Relaxed structures from a DFT study of a Si vacancy near the interface of HfO2/SiO2 on Si(110)

They can include metastable forms and reference structures, such as a clean host or a free molecule. Learned potentials proposed many of the starting structures, and made any amorphous part.

A periodic cell (H4Hf34O130Si121), relaxed in HSE06:
289
Lattice="10.8885 0 0 0 11.549 0 -0.6497 0.8591 35.8661" pbc="T T T"
Si 2.413 5.939 0.199
Si 7.992 6.136 0.255
Si 1.198 8.006 0.335
Si 6.684 8.106 0.285
Si 2.583 9.967 0.288
Si 6.763 4.077 0.386
Si 7.872 10.168 0.416
Si 2.579 2.244 0.545
Si 1.249 0.315 0.613
Si 6.484 0.537 0.619
Si 8.119 2.175 0.597
Si 1.112 4.052 0.618
Si 3.935 6.055 2.106
Si 9.315 6.104 2.215
Si 5.315 8.005 2.221
Si 5.365 4.157 2.327
Si 10.726 8.027 2.281
Si 3.954 9.95 2.265
Si 9.336 9.964 2.303
Si 10.776 0.282 2.5
Si 5.188 0.409 2.528
Si 9.457 2.22 2.504
Si 3.835 2.355 2.518
Si 10.666 4.204 2.49
Si 2.552 6.102 4.103
Si 8.062 6.066 4.181
Si 6.642 7.956 4.181
Si 1.233 8.056 4.18
Si 2.605 9.946 4.204
Si 7.992 9.893 4.233
Si 6.735 0.34 4.338
Si 6.717 4.139 4.265
Si 1.251 0.327 4.358
Si 2.353 2.42 4.421
Si 8.177 2.283 4.462
Si 0.889 4.465 4.519
Si 9.711 5.847 5.854
Si 5.294 4.08 6.135
Si 3.879 5.968 6.07
Si 5.283 7.871 6.09
Si 10.774 7.931 6.089
Si 3.971 9.827 6.125
Si 9.358 9.83 6.144
Si 5.278 0.237 6.16
Si 10.754 0.196 6.219
Si 3.904 2.175 6.171
Si 9.671 2.283 6.483
Si 8.213 5.828 7.836
Si 2.39 5.752 7.928
Si 6.725 7.755 7.931
Si 0.929 3.732 7.957
Si 6.695 4.013 8.025
Si 1.226 7.811 8.013
Si 7.974 9.75 8.045
Si 2.551 2.032 8.077
Si 2.621 9.706 8.056
Si 1.268 11.612 8.054
Si 6.641 11.711 8.062
Si 8.027 2.076 8.158
Si 9.444 5.901 9.83
Si 5.268 7.72 9.836
Si 3.828 5.795 9.914
Si -0.132 7.839 9.928
Si 10.701 11.647 9.866
Si 3.895 2.075 10.008
Si -0.177 3.956 10.041
Si 5.317 3.966 9.951
Si 3.964 9.709 9.988
Si 9.352 9.737 9.954
Si 5.263 11.677 9.958
Si 9.383 2.028 10.073
Si 8.096 5.906 11.714
Si 6.679 7.757 11.713
Si 1.146 11.643 11.733
Si 2.381 2.09 11.841
Si 6.846 3.946 11.767
Si 1.244 7.783 11.84
Si 6.648 11.674 11.839
Si 2.546 5.854 11.931
Si 2.544 9.742 11.923
Si 8.005 9.72 11.895
Si 8.07 1.966 11.998
Si 1.04 3.985 12.091
Si 5.375 4.031 13.501
Si 5.14 0.347 13.592
Si 3.844 2.269 13.587
Si 5.391 7.924 13.636
Si 9.28 5.916 13.726
Si -0.085 7.709 13.746
Si 4.097 9.83 13.716
Si -0.142 11.637 13.663
Si 4.071 5.931 13.753
Si 9.471 9.608 13.796
Si 9.209 1.825 14.093
Si 10.436 3.919 14.109
O 1.209 11.808 14.644
H 5.872 0.588 14.836
H 8.268 6.124 14.8
O 6.374 8.274 14.905
O 3.303 2.717 15.112
O 5.636 3.906 15.169
O 3.5 5.409 15.242
O 0.8 7.731 15.164
O 8.75 9.271 15.247
O 3.859 9.594 15.341
O 8.25 1.414 15.393
O 0.215 4.18 15.623
Si 4.112 3.979 15.815
Si 7.272 9.166 15.902
O 6.857 10.728 16.101
Si 1.247 11.472 16.21
O 0.419 10.091 16.341
Si 0.898 8.56 16.537
Si 7.62 0.526 16.618
Si 3.43 9.827 16.859
O 2.7 11.273 16.867
O 0.523 1.079 17.009
Si -0.16 4.449 17.161
O 2.392 8.61 17.157
O 9.369 5.324 17.334
O 7.169 8.428 17.319
O 4.053 3.884 17.405
O 6.544 1.367 17.517
O 8.795 11.6 17.627
O -0.073 7.987 17.664
O 10.413 3.107 17.996
O 1.02 5.213 17.965
O 4.501 9.854 18.071
Si 0.487 1.886 18.381
O 7.039 5.853 18.64
Si 8.628 5.717 18.692
O 1.937 2.286 18.991
Si 6.521 1.776 19.093
O 8.971 7.294 19.141
Hf 6.85 7.91 19.162
Si 10.471 7.965 19.219
O 7.298 3.148 19.325
Hf 3.659 3.691 19.324
Hf 9.131 11.104 19.483
O -0.098 0.983 19.628
Si 1.229 5.496 19.567
Si 4.218 9.457 19.638
O 5.017 2.03 19.74
O 4.772 7.885 19.669
O 2.813 5.526 19.786
O 7.716 9.599 19.855
O 7.277 0.595 19.957
O 0.572 6.938 19.964
O 10.374 9.404 19.954
O 8.988 4.96 20.077
O 2.734 9.783 20.125
O 0.561 4.331 20.459
O 5.011 4.77 20.497
Hf 6.988 4.533 20.712
O 5.236 10.121 20.698
O 6.698 6.704 21.006
Hf 1.613 1.449 21.06
O 3.005 2.93 21.112
Hf 4.499 6.633 21.424
O 9.034 11.267 21.52
Hf 6.911 10.746 21.576
O 3.173 12.018 21.789
Hf 10.095 4.645 21.913
Hf 4.591 2.089 21.972
O 3.095 7.957 22.021
O 0.722 11.186 21.98
O 6.391 3.048 22.057
O 9.546 7.438 22.095
Hf 2.489 9.986 22.136
Hf 9.991 9.421 22.224
O 8.075 5.014 22.513
O 7.786 9.195 22.573
O 5.66 11.989 22.618
O 9.449 2.867 22.692
O 1.016 2.145 22.814
O 3.398 5.57 22.789
Hf 7.736 7.112 22.801
O 0.949 8.772 22.933
O 0.52 5.539 22.973
O 5.607 7.391 23.099
Hf 10.143 0.868 23.234
Hf 1.78 6.967 23.443
O 3.753 2.89 23.71
Hf 7.58 2.897 23.746
O 3.787 10.011 23.758
O 8.241 0.972 23.892
O 9.788 10.48 23.884
O 5.973 4.689 24.451
Hf 4.009 4.837 24.531
Hf 4.881 8.484 24.622
O 6.285 10.118 24.631
Hf 4.971 11.668 24.573
Hf 1.911 2.296 24.73
O 8.333 6.725 24.748
O 6.05 1.867 24.79
O 3.332 7.105 24.827
O 0.2 1.144 25.003
O 3.133 0.778 25.255
O 2.09 4.278 25.27
O 0.688 6.803 25.355
Hf 8.28 10.542 25.411
O 7.941 3.52 25.643
Hf 7.147 5.45 26.009
O 5.86 7.088 26.003
O 9.694 9.208 26.001
Hf 9.8 7.333 26.116
O 8.899 12.025 26.478
O 4.507 9.233 26.596
O 5.258 11.817 26.637
Hf 6.427 2.358 26.736
O 3.891 5.423 26.66
Hf 1.758 5.69 26.804
O 1.596 2.058 26.881
O 7.36 9.86 27.076
Hf -0.096 12.086 27.055
O 4.396 2.58 27.197
O 8.586 6.14 27.322
Hf 3.249 0.811 27.407
O 6.22 4.29 27.4
O 1.734 10.845 27.379
Hf 4.459 7.343 27.47
O 0.147 4.693 27.577
O 2.445 7.557 27.617
Hf 5.715 10.213 27.916
O -0.126 7.433 27.98
Hf 1.113 9.057 28.283
Hf 4.399 4.196 28.436
O 6.804 1.699 28.527
O -0.425 1.781 28.483
O 2.461 4.57 28.476
O -0.488 10.492 28.505
Hf 1.033 3.069 28.7
O 5.353 8.511 28.942
Hf 9.767 5.696 28.985
O 4.904 6.073 29.041
O 4.285 11.447 29.009
O 2.629 1.848 29.255
O 8.023 11.339 29.632
O 8.248 4.651 29.737
Si 9.482 10.679 29.838
Si 7.295 1.196 29.967
O 0.188 4.362 30.141
O 1.729 8.991 30.094
O 9.153 9.203 30.296
O 4.65 3.312 30.352
Hf 4.092 1.155 30.582
O 8.321 2.222 30.648
O 9.722 6.786 30.635
Hf 5.356 7.243 30.65
O 6.016 0.931 30.908
O -0.548 11.515 30.914
Si 8.156 3.775 31.08
O 7.213 7.575 31.097
Si 8.775 7.946 31.206
O 3.98 8.413 31.379
Si 2.39 8.52 31.512
O 0.403 2.344 31.66
Si 0.037 3.93 31.715
Si 5.171 4.077 31.741
O 4.817 5.624 31.714
O 6.77 3.931 31.883
O 1.771 7.086 31.936
O 9.374 4.123 32.113
O 3.268 11.831 32.127
Si -0.262 0.937 32.157
O 1.077 4.702 32.679
O 9.057 8.422 32.727
O 2.019 9.553 32.686
O 4.415 3.18 32.879
O 9.27 1.196 32.993
Si 2.266 11.077 33.148
O 0.831 11.804 33.111
Si 1.265 6.237 33.202
O -0.201 6.662 33.702
Si 9.595 7.771 34.08
Si 4.357 3.169 34.506
O 2.254 6.461 34.489
Si 8.969 1.25 34.572
O 2.739 11.028 34.709
O 8.381 7.037 34.85
O 8.204 2.61 35.027
O 2.827 3.195 35.023
O 5.134 4.517 34.982
O -0.585 8.911 34.988
H 5.121 8.979 34.97
O 8.127 11.466 34.965
O 5.036 1.809 35.081
O -0.486 1.283 35.273
H -0.506 4.734 35.366

A periodic cell (H4Hf34O130Si121, charge -2), relaxed in HSE06:
289
Lattice="10.8885 0 0 0 11.549 0 -0.6497 0.8591 35.8661" pbc="T T T"
Si 2.417 5.862 0.311
Si 6.802 8.026 0.304
Si 2.549 9.904 0.294
Si 6.856 4.03 0.432
Si 8.121 6.057 0.444
Si 1.201 7.928 0.378
Si 7.976 10.109 0.375
H 10.812 3.831 0.514
Si 1.289 0.306 0.621
Si 6.651 0.485 0.614
Si 2.656 2.221 0.559
Si 8.294 2.177 0.711
Si 1.244 4.029 1.183
Si 3.987 5.998 2.114
Si 5.351 7.943 2.178
Si 3.935 9.82 2.222
Si 5.391 4.086 2.3
Si 9.565 5.835 2.331
Si 10.676 7.926 2.286
Si 9.378 9.908 2.281
Si 5.249 0.209 2.411
Si 4.013 2.17 2.426
Si 10.741 0.261 2.462
Si 9.717 2.371 2.612
Si 0.899 3.951 3.586
Si 2.469 5.849 4
Si 8.058 6.029 4.119
Si 1.218 7.864 4.147
Si 6.646 7.902 4.144
Si 6.681 0.204 4.244
Si 8.025 2.132 4.219
Si 2.467 2.217 4.179
Si 6.714 4.099 4.226
Si 2.578 9.777 4.173
Si 8.012 9.821 4.198
Si 1.286 0.177 4.258
Si 10.725 4.053 5.89
Si 3.842 5.956 5.989
Si 5.24 7.87 6.031
Si 5.249 0.233 6.092
Si 10.73 0.202 6.102
Si 9.367 2.139 6.138
Si 3.883 2.175 6.073
Si 5.267 4.08 6.08
Si 9.363 5.973 6.06
Si 10.751 7.877 6.085
Si 3.943 9.82 6.09
Si 9.386 9.807 6.109
Si 1.167 4.054 7.919
Si 1.223 0.2 7.976
Si 6.614 0.217 8.002
Si 2.552 2.151 8.004
Si 6.621 4.056 8.005
Si 2.561 5.95 7.987
Si 7.989 5.978 7.967
Si 1.225 7.897 8.001
Si 6.59 7.872 7.957
Si 2.573 9.824 8.014
Si 7.95 9.806 7.994
Si 7.992 2.138 8.053
Si 9.4 5.991 9.835
Si 10.683 11.729 9.809
Si -0.163 4.071 9.922
Si -0.153 7.915 9.901
Si 5.233 7.875 9.889
Si 9.332 9.814 9.907
Si 5.251 11.759 9.915
Si 3.871 2.146 9.958
Si 9.394 2.128 9.954
Si 5.296 4.028 9.951
Si 3.892 5.922 9.962
Si 3.903 9.824 9.974
Si 8.079 5.989 11.732
Si 6.686 7.867 11.723
Si 1.107 11.734 11.698
Si 2.359 2.171 11.799
Si 6.837 4.019 11.754
Si 1.226 7.865 11.815
Si 6.653 11.772 11.79
Si 8.097 2.057 11.922
Si 2.529 5.934 11.924
Si 2.503 9.841 11.908
Si 8.01 9.82 11.869
Si 1.008 4.068 12.017
Si 5.142 0.427 13.548
Si 5.363 4.095 13.486
Si 3.823 2.339 13.553
Si 5.365 7.997 13.622
Si -0.153 11.7 13.643
Si 4.049 5.993 13.743
Si 9.268 5.986 13.736
Si -0.099 7.779 13.716
Si 4.077 9.915 13.678
Si 9.458 9.68 13.768
Si 9.204 1.891 14.049
Si 10.43 3.982 14.069
O 1.197 11.836 14.644
H 5.857 0.657 14.807
H 8.292 6.196 14.845
O 6.313 8.334 14.934
O 3.287 2.772 15.096
O 0.792 7.804 15.143
O 5.623 3.96 15.165
O 8.722 9.336 15.223
O 3.493 5.472 15.25
O 3.829 9.711 15.319
O 8.244 1.47 15.37
O 0.21 4.214 15.608
Si 4.097 4.031 15.793
Si 7.252 9.225 15.881
O 6.837 10.784 16.106
Si 1.223 11.516 16.207
O 0.393 10.141 16.382
Si 0.892 8.61 16.52
Si 7.611 0.585 16.584
Si 3.415 9.891 16.838
O 2.664 11.327 16.903
O 0.496 1.132 16.997
Si -0.161 4.481 17.138
O 2.39 8.66 17.136
O 9.372 5.361 17.329
O 7.177 8.487 17.312
O 4.035 3.921 17.394
O 6.537 1.419 17.501
O 8.776 11.657 17.62
O -0.063 8.004 17.651
O 10.404 3.154 18.003
O 1.02 5.236 17.959
O 4.49 9.894 18.057
Si 0.469 1.923 18.372
O 7.036 5.88 18.627
Si 8.626 5.745 18.681
O 1.924 2.313 18.987
Si 6.515 1.802 19.077
O 8.967 7.322 19.13
Hf 6.846 7.939 19.131
Si 10.47 7.99 19.199
O 7.299 3.169 19.326
Hf 3.645 3.707 19.3
Hf 9.119 11.133 19.459
O -0.11 1.015 19.622
Si 1.221 5.52 19.558
O 4.767 7.906 19.649
Si 4.211 9.479 19.615
O 5.009 2.055 19.725
O 2.805 5.547 19.79
O 7.711 9.624 19.846
O 7.265 0.618 19.945
O 10.368 9.427 19.939
O 0.563 6.962 19.957
O 8.977 4.989 20.071
O 2.727 9.793 20.116
O 0.551 4.357 20.453
O 5.002 4.787 20.478
Hf 6.977 4.555 20.701
O 5.227 10.139 20.682
Hf 1.604 1.465 21.05
O 6.686 6.722 20.996
O 2.997 2.942 21.105
Hf 4.488 6.645 21.403
O 9.028 11.285 21.505
Hf 6.905 10.761 21.558
O 3.164 12.027 21.773
Hf 10.082 4.668 21.902
Hf 4.581 2.099 21.959
O 6.377 3.064 22.045
O 3.084 7.964 22.006
O 0.715 11.194 21.968
O 9.536 7.448 22.086
Hf 2.482 9.994 22.123
Hf 9.983 9.433 22.204
O 8.06 5.028 22.502
O 7.779 9.209 22.558
O 5.652 11.998 22.606
O 9.445 2.887 22.684
O 1.011 2.145 22.814
O 3.396 5.577 22.78
Hf 7.721 7.126 22.789
O 0.941 8.779 22.921
O 0.514 5.551 22.962
O 5.597 7.401 23.091
Hf 10.134 0.877 23.225
Hf 1.777 6.975 23.433
O 3.746 2.885 23.704
Hf 7.568 2.907 23.734
O 3.779 10.013 23.746
O 8.233 0.988 23.873
O 9.779 10.488 23.866
O 5.962 4.681 24.44
Hf 3.998 4.836 24.524
Hf 4.872 8.485 24.621
O 6.278 10.115 24.616
Hf 4.969 11.669 24.566
Hf 1.907 2.281 24.737
O 8.319 6.717 24.732
O 6.043 1.867 24.781
O 3.326 7.109 24.814
O 0.195 1.133 24.998
O 3.132 0.764 25.251
O 2.083 4.263 25.261
O 0.69 6.783 25.343
Hf 8.275 10.518 25.401
O 7.934 3.518 25.631
Hf 7.135 5.443 26.003
O 5.849 7.08 25.992
O 9.688 9.182 25.967
Hf 9.799 7.309 26.096
O 8.904 11.995 26.463
O 3.882 5.411 26.648
O 4.502 9.225 26.594
O 5.263 11.802 26.627
Hf 6.418 2.346 26.731
Hf 1.749 5.663 26.808
O 1.597 2.032 26.883
O 7.354 9.825 27.053
Hf -0.092 12.055 27.053
O 4.395 2.561 27.202
O 8.583 6.121 27.299
Hf 3.249 0.788 27.416
O 6.212 4.277 27.393
O 1.729 10.821 27.395
Hf 4.45 7.331 27.468
O 0.15 4.656 27.564
O 2.439 7.534 27.614
Hf 5.721 10.196 27.921
O -0.127 7.403 27.954
Hf 1.1 9.021 28.304
O 6.816 1.665 28.504
O -0.431 1.757 28.465
Hf 4.399 4.174 28.451
O 2.461 4.531 28.466
O -0.509 10.444 28.498
Hf 1.031 3.034 28.728
O 5.35 8.495 28.934
Hf 9.762 5.661 28.973
O 4.897 6.056 29.03
O 4.289 11.426 29.002
O 2.629 1.812 29.253
O 7.999 11.279 29.598
O 8.264 4.582 29.692
Si 9.466 10.637 29.841
Si 7.298 1.151 29.946
O 0.21 4.375 30.122
O 1.676 8.888 30.114
O 4.649 3.284 30.353
O 9.162 9.177 30.352
Hf 4.097 1.129 30.601
O 8.332 2.169 30.617
O 9.695 6.752 30.599
Hf 5.346 7.21 30.66
O 6.022 0.892 30.886
O 10.312 11.51 30.882
Si 8.176 3.723 31.052
O 7.202 7.559 31.082
Si 8.77 7.899 31.238
O 3.936 8.345 31.357
O 0.415 2.316 31.537
Si 2.348 8.444 31.549
Si 0.06 3.901 31.693
O 4.832 5.584 31.699
O 6.792 3.901 31.839
Si 5.19 4.037 31.756
O 1.739 7.029 32.024
Si -0.254 0.931 32.124
O 9.394 4.084 32.07
O 3.303 11.77 32.119
O 1.112 4.619 32.667
O 2.007 9.526 32.671
O 9.065 8.285 32.764
O 4.471 3.137 32.894
O 9.309 1.235 32.978
O 0.865 11.796 33.025
Si 2.275 11.042 33.152
Si 1.247 6.135 33.284
O -0.252 6.474 33.732
Si 9.603 7.641 34.138
Si 4.446 3.151 34.548
Si 9.067 1.249 34.589
O 2.204 6.336 34.573
O 2.721 10.989 34.701
O 8.398 6.957 34.931
H 5.285 8.834 34.949
O 8.284 11.421 34.947
O 2.899 3.178 35.01
O 5.249 4.495 34.975
O -0.512 8.794 34.954
O 5.169 1.811 35.095
O 8.304 2.589 35.084
O -0.342 1.304 35.182

A periodic cell (H4Hf34O130Si121, charge -1, net moment 1 μB), relaxed in HSE06:
289
Lattice="10.8885 0 0 0 11.549 0 -0.6497 0.8591 35.8661" pbc="T T T"
Si 2.466 5.864 0.23
Si 6.791 7.986 0.321
Si 2.623 9.873 0.302
Si 6.831 3.974 0.403
Si 8.089 6.006 0.367
Si 1.239 7.92 0.362
Si 7.97 10.059 0.371
Si 2.656 2.157 0.519
Si 1.305 0.239 0.611
Si 6.575 0.404 0.562
Si 8.185 2.071 0.584
Si 1.183 3.966 0.686
Si 4.013 5.975 2.101
Si 5.4 7.903 2.244
Si 5.437 4.078 2.325
Si 10.769 7.934 2.315
Si 3.987 9.812 2.273
Si 9.378 9.875 2.303
Si 5.277 0.233 2.449
Si 4.014 2.189 2.404
Si 9.406 5.981 2.36
Si 10.817 0.191 2.486
Si 9.499 2.129 2.501
Si 10.773 4.073 2.611
Si 2.662 6.005 4.102
Si 1.239 7.903 4.23
Si 6.715 7.863 4.228
Si 2.612 9.809 4.213
Si 8.016 9.824 4.228
Si 1.291 0.201 4.339
Si 6.725 0.245 4.305
Si 2.608 2.164 4.268
Si 6.735 4.083 4.29
Si 8.152 5.959 4.342
Si 8.123 2.176 4.395
Si 1.321 4.109 4.468
Si 5.281 4.076 6.143
Si 3.913 6.003 6.102
Si 5.306 7.893 6.106
Si 3.977 9.827 6.136
Si 9.359 9.825 6.144
Si 5.294 0.227 6.159
Si 10.723 0.195 6.173
Si 3.917 2.149 6.191
Si 10.748 7.923 6.153
Si 9.605 2.272 6.31
Si 9.602 5.875 6.267
Si 0.487 4.107 6.716
Si 2.287 5.832 7.848
Si 2.267 2.306 7.891
Si 1.242 0.196 8.01
Si 8.029 5.969 8.021
Si 1.247 7.931 8.031
Si 6.621 7.87 8.03
Si 6.644 0.229 8.059
Si 8.037 2.148 8.09
Si 6.645 4.054 8.054
Si 2.596 9.834 8.053
Si 7.958 9.81 8.056
Si 10.688 11.718 9.837
Si 5.164 0.273 9.89
Si 3.703 2.214 9.853
Si 5.218 4.03 9.934
Si 3.721 5.86 9.863
Si 9.418 5.998 9.892
Si 5.144 7.817 9.881
Si -0.143 7.925 9.932
Si 9.387 2.107 10.018
Si 3.904 9.829 10.002
Si 9.334 9.813 9.955
Si 10.669 4.055 10.148
Si 6.787 4.013 11.741
Si 6.619 7.836 11.716
Si 1.094 11.736 11.729
Si 2.331 2.181 11.805
Si 8.049 5.976 11.762
Si 6.574 11.789 11.771
Si 2.497 5.921 11.926
Si 1.214 7.866 11.851
Si 2.492 9.844 11.932
Si 7.928 9.815 11.857
Si 8.043 2.047 11.952
Si 0.985 4.064 12.157
Si 5.34 4.092 13.495
Si 5.116 0.424 13.567
Si 3.806 2.335 13.555
Si 5.336 7.989 13.641
Si 4.027 5.988 13.742
Si -0.147 7.785 13.729
Si 4.059 9.913 13.706
Si -0.2 11.695 13.652
Si 9.234 5.976 13.771
Si 9.393 9.679 13.761
Si 9.163 1.889 14.076
Si 10.402 3.976 14.14
O 1.147 11.817 14.655
H 5.882 0.665 14.792
H 8.256 6.2 14.873
O 6.293 8.322 14.942
O 3.255 2.772 15.09
O 5.591 3.959 15.173
O 3.456 5.465 15.241
O 0.736 7.835 15.155
O 8.686 9.337 15.227
O 3.811 9.704 15.34
O 8.21 1.46 15.39
O 0.188 4.202 15.664
Si 4.061 4.029 15.798
Si 7.221 9.219 15.899
O 6.802 10.776 16.123
Si 1.182 11.524 16.224
O 0.342 10.158 16.423
Si 0.845 8.626 16.541
Si 7.581 0.573 16.608
Si 3.381 9.895 16.855
O 2.631 11.332 16.903
O 0.474 1.163 16.998
O 2.348 8.669 17.143
Si -0.18 4.483 17.191
O 7.154 8.478 17.326
O 3.996 3.922 17.397
O 9.357 5.369 17.357
O 6.51 1.415 17.518
O 8.752 11.649 17.633
O -0.098 8.003 17.671
O 1.01 5.241 17.992
O 10.38 3.16 18.055
O 4.456 9.899 18.07
Si 0.452 1.925 18.39
O 7.02 5.881 18.648
Si 8.608 5.749 18.709
O 1.908 2.313 19.001
Si 6.5 1.804 19.093
O 8.948 7.325 19.162
Hf 6.828 7.939 19.152
Si 10.45 7.994 19.223
O 7.283 3.171 19.337
Hf 3.628 3.712 19.312
Hf 9.104 11.133 19.475
O -0.119 1.002 19.631
Si 1.214 5.535 19.589
Si 4.191 9.483 19.63
O 4.992 2.059 19.736
O 4.751 7.911 19.661
O 2.8 5.561 19.815
O 7.692 9.626 19.858
O 7.25 0.621 19.961
O 0.555 6.977 19.98
O 10.35 9.432 19.96
O 8.965 4.989 20.093
O 2.707 9.793 20.133
O 0.545 4.372 20.483
O 4.99 4.783 20.49
Hf 6.965 4.554 20.719
O 5.21 10.144 20.694
O 6.669 6.721 21.012
Hf 1.594 1.462 21.06
O 2.983 2.945 21.114
Hf 4.471 6.643 21.408
O 9.013 11.286 21.521
Hf 6.891 10.76 21.57
O 3.155 12.029 21.787
Hf 10.071 4.675 21.926
Hf 4.572 2.1 21.96
O 3.075 7.967 22.026
O 0.703 11.197 21.985
O 6.368 3.063 22.06
O 9.523 7.446 22.102
Hf 2.467 9.995 22.139
Hf 9.969 9.433 22.222
O 8.047 5.029 22.522
O 7.766 9.208 22.573
O 5.645 12.004 22.618
O 9.434 2.889 22.7
O 1.001 2.152 22.82
O 3.385 5.579 22.791
Hf 7.709 7.124 22.807
O 0.928 8.78 22.939
O 0.501 5.556 22.992
O 5.585 7.397 23.105
Hf 10.125 0.88 23.237
Hf 1.769 6.978 23.45
O 3.745 2.89 23.709
Hf 7.561 2.911 23.748
O 3.772 10.018 23.759
O 8.226 0.989 23.893
O 9.77 10.492 23.883
O 5.966 4.682 24.457
Hf 4.002 4.837 24.526
Hf 4.862 8.489 24.623
O 6.269 10.121 24.634
Hf 4.96 11.676 24.571
Hf 1.902 2.291 24.733
O 6.043 1.869 24.805
O 8.321 6.718 24.752
O 3.32 7.107 24.834
O 0.194 1.142 25.008
O 3.125 0.778 25.256
O 2.084 4.272 25.267
O 0.684 6.798 25.366
Hf 8.267 10.536 25.414
O 7.94 3.52 25.646
Hf 7.14 5.445 26.017
O 5.855 7.084 26.002
O 9.673 9.194 25.986
Hf 9.792 7.321 26.118
O 8.903 12.013 26.476
O 4.491 9.222 26.598
O 5.24 11.802 26.634
Hf 6.437 2.345 26.747
O 3.893 5.407 26.655
Hf 1.755 5.67 26.805
O 1.599 2.049 26.888
O 7.353 9.862 27.084
Hf -0.094 12.069 27.056
O 4.411 2.561 27.22
O 8.583 6.13 27.326
Hf 3.249 0.802 27.416
O 6.23 4.272 27.416
O 1.737 10.832 27.385
Hf 4.453 7.33 27.467
O 0.149 4.679 27.579
O 2.439 7.533 27.616
Hf 5.7 10.204 27.915
O -0.136 7.43 27.985
Hf 1.121 9.037 28.291
Hf 4.403 4.185 28.444
O 6.851 1.618 28.505
O -0.421 1.764 28.481
O 2.464 4.549 28.474
O -0.487 10.456 28.501
Hf 1.039 3.048 28.717
O 5.344 8.5 28.935
Hf 9.774 5.685 28.99
O 4.906 6.064 29.037
O 4.288 11.436 29.014
O 2.637 1.834 29.268
O 8.269 4.621 29.733
O 8.069 11.293 29.687
Si 9.538 10.655 29.871
Si 7.33 1.155 29.964
O 0.208 4.364 30.137
O 1.749 8.946 30.092
O 4.683 3.299 30.344
O 9.267 9.197 30.408
Hf 4.116 1.141 30.596
O 8.347 2.195 30.634
O 9.727 6.755 30.648
Hf 5.375 7.23 30.646
O 6.04 0.909 30.893
O -0.446 11.517 30.882
O 7.233 7.598 31.047
Si 8.191 3.743 31.078
Si 8.799 7.917 31.247
O 4.002 8.394 31.381
Si 2.41 8.486 31.517
O 0.455 2.334 31.617
Si 0.076 3.914 31.709
Si 5.212 4.052 31.741
O 4.863 5.601 31.709
O 6.81 3.906 31.882
O 1.812 7.048 31.948
Si -0.185 0.923 32.142
O 9.412 4.088 32.107
O 3.338 11.777 32.136
O 1.132 4.662 32.666
O 2.027 9.529 32.672
O 9.009 8.302 32.8
O 4.466 3.132 32.862
O 9.34 1.152 32.967
O 0.915 11.812 33.096
Si 1.314 6.19 33.217
Si 2.321 11.037 33.16
O -0.162 6.593 33.691
Si 9.631 7.674 34.134
Si 4.415 3.094 34.498
O 2.295 6.401 34.503
Si 9.05 1.169 34.555
O 2.782 10.949 34.715
O 8.251 11.354 34.929
O 5.102 1.728 35.044
O 8.26 2.515 35
O 2.87 3.107 34.966
O 5.19 4.437 34.988
O 8.487 6.904 34.963
O -0.533 8.832 34.998
H 5.243 8.791 34.993
O -0.401 1.231 35.243
H -0.463 4.665 35.453
